Formula  Symmetry  Case  Theory  Remark  Result
bare Ge(100), with buckled dimers (p(2×2))  -  band of the symmetric Hf-N stretch of N bonded to two C and Hf (mixed with the rock of CH3 bonded to N; symmetric N-C stretch of CH3 bonded to N; one mode per cell) at the reacting site after the step Hf(NMe2)4 → Hf(NMe2)3* + NMe2*, 1.3 nm² cell  DFT-PBEsol  another conformer than in r2SCAN+rVV10; the product may have lower forms  average bond length for the stretching mode 2.000 Å
thermal ALD of CuAl on Al/Cu-terminated η2-CuAl(001) (axes b < c < a) from [Cu(Me-amd)]2, then Al(CH3)2Cl, then H2  -  doses: 10 Pa for 2 s then 100 Pa for 10 s then 100 Pa for 10 s, with 5 s purges, Me-amd: N,N'-dimethylacetamidinate  a mean-field microkinetic model on r²SCAN+rVV10//rev-vdW-DF2 (worse than guessing on published processes)  this model missed its lab check; growth from the precursor alone may be false; the precursor already loosens a ligand as it lands; the model has no sink for the precursor's carbon, so any that stays limits growth; saturation is unsure, as dense layers rebuild the surface; self-limited growth, off the film's composition, with solid AlN favoured; the amount may depend on the film's assumed reach  net Al gain per ALD cycle at a substrate temperature of 300 °C 2.3 atoms/nm²; net Cu gain per ALD cycle at a substrate temperature of 300 °C 4.5 atoms/nm²
4H-SiC  P63mc  C on Si's site next to a vacancy of Si, on the hexagonal site of Si and the quasi-cubic site of Si, net spin 2 μB at charge -2 and 1 μB at charge -3  DD-r²SCAN  the spin is unsure; such barriers missed their lab check, and real ones can be far lower  E_b (Marcus), electron capture, q = -2 0.02 eV
the reaction SiH2Cl2* → SiHCl2* + H* on Si-terminated TaSi2(10-12) precovered with 15.7 F per nm²  -  1.53 nm² cell  r²SCAN+rVV10//rev-vdW-DF2  the same calculation in rev-vdW-DF2 missed its lab check on clean surfaces' barriers; the layer has a lower arrangement that the search missed; the surface itself rearranges; counts from the reactant's rearranged layer; the search may have missed a lower arrangement of the layer; may include a further rebuilding of the surface  apparent activation energy relative to the gas-phase reactant 1.42 eV
EtSH adsorbed on bare Nb(110)  -  coverage 0.81 per nm², intact  r²SCAN+rVV10  at best metastable, as a reacted form is lower in r2SCAN+rVV10  net atoms-in-molecules (Bader) charge on the adsorbate -0.35 e; Δφ upon adsorption -0.78 eV
bare amorphous InGaZnO4  -  recoil ejection of Ga from the surface, kick along the outward normal to the Ga atom, which has 4 Ga-O bonds to the surface and lies 1.28 Å below the highest atom, 1.16 nm² cell at 0 K, one trajectory after a recoil of 14.85 eV  r²SCAN molecular dynamics  a learned potential made the glass  restoring force on the gallium atom at t = 8.45 fs 4.33 eV/Å; restoring force on the gallium atom at t = 17.68 fs 4.79 eV/Å; restoring force on the gallium atom at t = 26.18 fs 4.02 eV/Å; restoring force on the gallium atom at t = 37.6 fs 3.14 eV/Å; restoring force on the gallium atom at t = 50.47 fs 1.76 eV/Å; restoring force on the gallium atom at t = 62.11 fs 1.63 eV/Å
reaction 5 Ti(CH3)2Cp2(g) + 6 Si2Cl6(g) + 20 H2(g) → Ti5Si3(s) + 9 SiCl4(g) + 30 C2H4(g)  -  -  r²SCAN+rVV10//rev-vdW-DF2  this method missed its lab check, putting depositions too far uphill  ΔE_elec of reaction 7.19 eV; thermodynamic driving force as ΔG of reaction at 200 °C, each gas at 1 bar 0.47 eV; thermodynamic driving force as ΔG of reaction at 300 °C, each gas at 1 bar -1.36 eV; thermodynamic driving force as ΔG of reaction at 400 °C, each gas at 1 bar -3.07 eV
B1 MgO  -  Na_Mg–N_O, charge 0, spin 1, about C2v symmetry, nucleus: O with 6 Mg at 2.09 to 2.13 Å, 2.92 Å from the atom with the most spin, mean of 4 alike  DFT-HSE06  -  ¹⁷O Fermi contact term -2.68 MHz; A_dip(¹⁷O) (A∥ = A_iso + 2A_dip) -3.25 MHz; C_Q(¹⁷O) 0.54 MHz; asymmetry parameter of the electric-field-gradient (EFG) tensor 0.84; ∫(ρ↑ − ρ↓) dV over the atom's Voronoi cell 0.033 electrons; s-projected spin magnetization within the atom's PAW sphere 0.001 electrons
non-crystalline Ga-Zn oxide of metal composition Ga:Zn = 5:1  -  O atom (bonded to 3 Ga; 3.59 Å from the defect) at interstitial H (charge +1; as a hydroxyl; nearest metals Ga at 2.3 Å, Ga at 2.3 Å, Ga at 2.5 Å, Ga at 3.3 Å and Ga at 3.3 Å)  DFT-r2SCAN  such values missed their lab check; a learned potential made the glass  C_Q(¹⁷O) 5.39 MHz; EFG tensor asymmetry 0.41
wurtzite AlN  P63mc  Si on Al's site next to interstitial N, charge -1, spin 1/2, about C1 symmetry, nucleus: Si with 4 N at 1.71 to 1.85 Å, part of the defect and with the most spin  DFT-HSE06  this charge is never the stable one; the isotropic part lacks core polarization  isotropic HFCC of ²⁹Si -334 MHz; b(²⁹Si) (A∥ = a + 2b) -29.5 MHz
the aqueous cleavage of the Al-Sb bond of AlCl2(H2O)-SbH2 (a cluster model of AlSb) by HBr  -  3 further explicit waters, etchant at 1 mol/L, its parts already together, direct path with no adduct  r²SCAN-D4/SMD//B3LYP-D4  this method missed its lab check; the metal has fewer neighbors than in many solids, so may react far more easily than its film; the metal may hold too few waters; ωB97M-V's barriers on metals are below measured ones  Gibbs free energy barrier at 25 °C (largest rise from the reactants or any preceding minimum) 54.2 kJ mol⁻¹; lg(k/s⁻¹) per bond from Eyring theory at 25 °C and c(preassociated etchant) = 1 mol/L 3.3
near-interface Ge dangling bond with three O back-bonds at GeO₂/Ge(111)  -  a-GeO₂ side of interface 2, d = 5.9 Å  DFT-HSE06  one site in one model; this method missed its lab check  E − E_v of Ge for the vertical -1 → 0 transition -0.44 eV; E(q = 0, geometry of q = -1) − E(q = 0, relaxed geometry) 0.94 eV; total mass-weighted displacement, 0/-1 4.2 amu^½ Å
diamond cubic Si  -  Sb_Si–Pt_Si, charge 0, spin 1/2, about Cs symmetry, nucleus: Si with 1 Pt at 2.30 Å and 3 Si at 2.32 to 2.41 Å, 2.3 Å from the atom with the most spin, mean of 2 alike  DFT-HSE06  rough, as it's sensitive to the k-mesh; the isotropic part lacks core polarization  isotropic HFCC of ²⁹Si -13.0 MHz; b(²⁹Si) (A∥ = a + 2b) -4.68 MHz
(0001) face of beta-Si₃N₄ bearing 6.0 NH₂ and 6.0 NH species per square nanometre  -  C atom (in C9H24N3Zr; bonded to 2 H, N and C; one of 3 alike) of the adsorbed product of the step N-H* + Zr(NEtMe)4 → N-Zr(NEtMe)3* + HNEtMe, at a coverage of 0.67/nm²  HSE06 ΔSCF on r²SCAN+rVV10 geometries  not checked against measurements; the product may have lower forms  ΔBE C 1s vs. C bonded to 2 H, N and C in Zr(NEtMe)4(g) -1.37 eV
alpha-Al2O3  R-3c  C on O's site next to Y on Al's site, charge -1, spin 1/2, about C1 symmetry, nucleus: Al with 5 O at 1.85 to 2.04 Å and 1 C at 1.91 Å, 1.91 Å from the atom with the most spin  r²SCAN on HSE06 geometries  -  e²qQ/h of ²⁷Al -14.3 MHz; ∫(ρ↑ − ρ↓) dV over the atom's Voronoi cell 0.008 electrons
Ni(CH3CH(CH3)NCHCHNC(CH3)CH3)(iPr-dad) adsorbed on Ni/Si-terminated NiSi(010) (axes b < a < c)  -  iPr-dad: 1,4-diisopropyl-1,4-diazabutadiene  rev-vdW-DF2  some starts fell apart, so it may be short-lived  maximum C-C bond length within the adsorbate 1.54 Å; longest Ni-N bond length in the adsorbate 2.11 Å; longest C-N bond length in the adsorbate 1.50 Å; longest Ni-C bond length in the adsorbate 2.14 Å
(001) surface of monoclinic WO₃, bare at first, then loaded with 2.8 HBr per nm²  -  surface area of 1.08 nm² per cell  r²SCAN+rVV10  -  q_H from Bader charge analysis, averaged over added H with 1 O in the first coordination shell 0.62 e; average H–O bond length of added H bonded to 1 O 0.988 Å
alpha-quartz SiO₂  -  Vac_O–F_O, total spin moment of 0 μB in the +3 charge state and 1 μB in the +2 charge state, with a metastable structure in the +3 charge state  DFT-r2SCAN  one charge is never the lowest (negative U); the pair isn't bound at some charges; an unsure charge correction; the carrier changes its orbital on the way; one vibration describes it poorly; from an extrapolated curve; such barriers missed their lab check, and real ones can be far lower  Marcus barrier for hole capture in charge state +2 0.58 eV
the reaction CH3CH2I* → CH2CH2I* + H* on Ru(0001) precovered with 2.0 CH2CHCHCH2 per nm²  -  1.02 nm² cell  r²SCAN+rVV10//rev-vdW-DF2  the same calculation in rev-vdW-DF2 missed its lab check on clean surfaces' barriers; the saddle is mainly another motion than the bond's breaking; further bonds break past the saddle; the top lies below the separated reactants or products  E_a from the adsorbed reactant 0.11 eV
protonolysis reaction GaH(C₂H₅)₂(g) + H₂(g) → GaH₂(C₂H₅)(g) + C₂H₆(g)  -  -  PBE0-D3(BJ)//ωB97X-D3(BJ)  the same calculation in ωB97M-V missed its lab check on activation energies  298 K activation enthalpy for the singlet channel measured from the separated-reactant asymptote 109.5 kJ mol⁻¹
Ru₂Al₃  I4/mmm, no. 139  free-standing (101) slab, 0.36 nm thick,, 6 atomic planes, both surfaces truncated at the Al plane 0.58 Å above the next Al plane, current in the [11̄1̄] direction at 300 K  RPBE on rescaled r²SCAN geometries  not checked against measurements; partly reconstructed from the ideal cut  ballistic Landauer conductance per unit width at μ − E_F = -0.2 eV 2.42 G₀/nm; ballistic Landauer conductance per unit width at μ − E_F = -0.1 eV 1.92 G₀/nm; ballistic Landauer conductance per unit width at μ − E_F = +0.1 eV 1.50 G₀/nm; ballistic Landauer conductance per unit width at μ − E_F = +0.2 eV 1.68 G₀/nm
atomic F on the Al-terminated NiAl(100) surface  -  the most weakly bound atom of an adsorbed layer of 10.6 F atoms/nm² (7 per cell), with the others left on the surface, most stable site  rev-vdW-DF2  metastable, as a structure with a displaced host atom lies lower  largest shift in a host atom's position caused by all fluorine atoms in the cell 0.71 Å; energy cost of the host-lattice distortion caused by all F atoms in the cell together 0.62 eV
bare (111)-oriented Ir  -  band of the skeletal bend at CH bonded to two C and Ir (mixed with the bend of CH bonded to two C and Ir; skeletal bend at Ir bonded to two C and 9 Ir; the highest in wavenumber of 4 such; 2 modes per cell) at the reacting site after the step RuCp2 → Ru(C5H5)* + C5H5*, in-plane cell area of 1.0 nm²  rev-vdW-DF2  such values missed their lab check in r2SCAN+rVV10; the product may have lower forms  intensity-weighted average harmonic wavenumber 751 cm⁻¹
baddeleyite-type HfO₂  -  Ti_Hf–S_O, charge +1, spin 1/2, on the O site with 3 Hf at a mean 2.08 Å, about C1 symmetry, nucleus: Ti with 6 O at 1.87 to 2.45 Å and 1 S at 2.32 Å, part of the defect, 2.32 Å from the atom with the most spin  DD-PBE0 on HSE06 geometries  this charge is never the stable one  ∫(ρ↑ − ρ↓) dV over the atom's Voronoi cell 0.011 electrons
a 6-atom Mn cluster on bare wurtzite ZnO(10-10)  -  lowest form found, unreacted with the surface  r²SCAN+rVV10  this method missed its lab check; a larger cell may hold a lower, longer shape; rests on an intact structure that is metastable against reacting with the surface  fragmentation energy into adsorbed clusters of 4 and 2 atoms 0.08 eV; fragmentation energy into adsorbed clusters of 3 and 3 atoms 0.47 eV
amorphous In-Zn oxide (In:Zn = 2:1)  -  O atom (bonded to 4 In; 3.02 Å from the defect) at an O vacancy holding one H (charge +1; as H on metal; the missing O was bonded to 4 In and 1 Zn; nearest metals Zn at 2.1 Å, In at 2.3 Å, In at 2.3 Å, In at 2.5 Å and In at 2.7 Å)  HSE06 on r²SCAN geometries  such values missed their lab check; a learned potential made the glass  C_Q(¹⁷O) 3.19 MHz
ordered Hf₀.₅Zr₀.₅O₂  Pc, no. 7  Y_Hf–C_O, atomically ordered alloy, global-minimum geometry for each charge state q  DFT-HSE06  the pair may not be bound; its two charges lie on unlike sites or axes; not checked against measurements  charge-state transition level (2-/1-) referenced to the VBM 3.47 eV; pressure coefficient of the (-1/-2) charge transition level with respect to the valence band edge 18 meV/GPa; pressure coefficient of E_C − ε(-1/-2) -8 meV/GPa
a-In–Ga–Zn–O with cation ratio In:Ga:Zn = 2:1:3  -  In atom (bonded to 6 O; 3.96 Å from the defect) at an O vacancy holding one H (charge +1; as H on metal; the missing O was bonded to 1 Ga and 3 Zn; nearest metals Zn at 1.8 Å, Zn at 2.0 Å, Zn at 2.3 Å, Ga at 2.9 Å and Zn at 3.4 Å)  LAK on r²SCAN geometries  such values missed their lab check, which had only other elements; a learned potential made the glass  ¹¹⁵In NMR quadrupolar coupling parameter C_Q 174 MHz
c-BN  -  B_N, total magnetic moment 1 μB for q = +1 and 2 μB for q = 0  DD-r²SCAN  the spin is unsure; such values missed their lab check  E(q = +1, R_eq of q = 0) − E(q = +1, R_eq of q = +1) 0.83 eV; Huang–Rhys S of the final charge state +1 after a vertical transition at the geometry of charge state 0 8.8; effective mode energy in charge state +1, one-dimensional +1/0 configuration coordinate 86 meV; E(q = 0, R_eq of q = +1) − E(q = 0, R_eq of q = 0) 1.36 eV; Huang–Rhys S of the final charge state 0 after a vertical transition at the geometry of charge state +1 12; effective mode energy in charge state 0, one-dimensional +1/0 configuration coordinate 112 meV
Cu transport along the Σ5 (001) twist grain boundary in fcc Al  -  -  RPBE  the same calculation in r2SCAN missed its lab check  segregation energy, E_seg, with respect to the most stable bulk site in Al (negative for attraction) -0.22 eV
a-In–Ga–Zn–O with cation ratio In:Ga:Zn = 4:1:1  -  Ga atom (bonded to 4 O; 2.71 Å from the defect) at an O vacancy with one H 4.1 Å away (charge -1; as H on metal; the missing O was bonded to 3 In and 1 Ga; the metals nearest to the vacant site are In at 1.6 Å, In at 1.7 Å, In at 2.5 Å, In at 3.3 Å and In at 3.4 Å)  DFT-r2SCAN  such values missed their lab check; a learned potential made the glass; it may ionize in a larger cell; metals trap two of the electrons, and in HSE06 such forms are almost never as stable as charge +1  ⁷¹Ga NMR quadrupolar coupling parameter C_Q 22.0 MHz; EFG tensor asymmetry 0.30
non-crystalline In-Zn oxide of metal composition In:Zn = 1:1  -  Zn atom (bonded to 3 O; to 4 O without the defect; 1.42 Å from the defect) at an O vacancy (charge 0; the missing O was bonded to 1 In and 2 Zn; nearest metals Zn at 1.4 Å, Zn at 1.7 Å, In at 1.9 Å, Zn at 3.4 Å and Zn at 3.5 Å)  LAK on r²SCAN geometries  such values missed their lab check; a learned potential made the glass; the sign means little, as η is near 1  nuclear quadrupole coupling constant C_Q of ⁶⁷Zn -15.8 MHz